Crystal, Space group, System, Theory, Remark, Result
amorphous In-Ga-Zn oxide (In:Ga:Zn = 4:2:3), -, "O atom (bonded to 2 In, 1 Ga and 1 Zn; 3.81 Å from the defect) at interstitial H (charge +1; as a hydroxyl; nearest metals Ga at 2.5 Å, In at 2.5 Å, In at 2.6 Å, Ga at 2.7 Å and In at 2.8 Å)", r2SCAN, "not checked against measurements; a learned potential made the glass; without the cell's charged background, about 0.2 eV higher per unit of positive charge; with the core hole its sign may differ", "O 1s binding energy shift in the initial-state approximation, relative to the O mean in the pristine film 0.09 eV; change in the atom's initial-state O 1s binding energy on introducing the defect 0.06 eV"
gas-phase dissociative electron attachment e⁻ + Cu(nacnac)(CO) → Cu(CO) + nacnac⁻, -, "nacnac: N,N'-dimethyl-2,4-pentanediiminato", ωB97M-V//ωB97X-D3(BJ), not checked against measurements, thermodynamic threshold energy at 0 K 2.69 eV
non-crystalline Ga-Zn oxide of metal composition Ga:Zn = 5:1, -, "Ga atom (bonded to 5 O; 2.52 Å from the defect) at interstitial H (charge +1; as a hydroxyl; nearest metals Ga at 2.5 Å, Ga at 2.5 Å, Zn at 2.5 Å, Zn at 2.5 Å and Ga at 2.6 Å)", LAK on r2SCAN geometries, such values missed their lab check; a learned potential made the glass; includes a lasting rearrangement of the glass, ⁷¹Ga quadrupole coupling C_Q (eQV_zz/h) -24.1 MHz
CCN* on Si-terminated CoSi₂(111), -, -, rev-vdW-DF2, this method missed its lab check, "ΔE_form with CH₄, NH₃ and H₂ gases as the energy reference 4.57 eV"
substitutional chlorine impurity (Cl_O) in an amorphous oxide of In and Ga in the atomic ratio 1:1, -, where the host O had one 1.83 Å bond to Ga and two bonds to In of 2.09 and 2.10 Å, HISS, a learned potential made the glass; not checked against measurements; one site in one model, "reaction energy for filling the oxygen vacancy with ½Cl₂ (charge state 0 → +1, Fermi level at the CBM, negative if favorable) -1.78 eV; reaction energy for filling the oxygen vacancy with ½Cl₂ (charge state +2 → +1, Fermi level at the CBM, negative if favorable) -1.83 eV"
an adatom of O on free-standing monolayer WSi2N4, -, -, HSE06, not checked against measurements, "defect formation energy in the neutral charge state, with the chemical potential set by O₂ gas 1.10 eV"
the gas-phase reaction TeH(NMe2) → TeH + NMe2, -, -, CCSD(T)//PBE0-D3(BJ), not checked against measurements; spin-orbit coupling is treated only roughly, BDE_298 172.3 kJ/mol
gaseous AlMe(OiPr)⁻, -, anion of: isopropoxo(methyl)aluminium, ωB97M-V//ωB97X-D3(BJ), -, ground-state spin multiplicity (2S + 1) 1
monoclinic indium gallium zinc oxide, "P2/m, monoclinic", "Al_Ga, Ga and Zn ordered in rows, charge 0, Cs symmetry, local vibrational mode: the only one, mainly a stretch of O-Al", HSE06 at r2SCAN's lattice, "its lab check passed, but had no case like this; may lie within the host's longitudinal optical band", mode frequency (harmonic) 716 cm⁻¹
the gas-phase reaction ReCp(CO)2(NH3) → ReCp(CO)(NH3) + CO, -, -, r2SCAN-D4//PBE0-D3(BJ), not checked against measurements, BDE_298 298.5 kJ/mol
Si–Si bond scission in Si(SiH₃)(OH)₂-SiH₃ (Si cluster model) by aqueous F⁻ in the presence of NH₄⁺, -, "reactants plus 3 explicit H2O, preformed etchant complex conc. 1 M, associative mechanism", PBE0-D3(BJ)/SMD//B3LYP-D4, this method missed its lab check, "free energy of activation ΔG_act (25 °C, max. rise from reactants or any prior minimum) 46.9 kJ/mol; decadic logarithm of the Eyring–Polanyi rate per bond in s⁻¹ at 25 °C with the pre-formed etchant complex at 1 mol dm⁻³ 4.6"
Rh atom dissolved interstitially in amorphous Ta₇₅Si₂₅, -, "relaxed from the largest voids, site-averaged", RPBE on r2SCAN geometries, the same calculation in r2SCAN missed its lab check; a learned potential made the glass; single hops understate the barrier to diffusion, "smallest single-jump activation barrier 1.03 eV; E_sol at the saddle point of the easiest hop, referenced to bulk Rh 0.90 eV"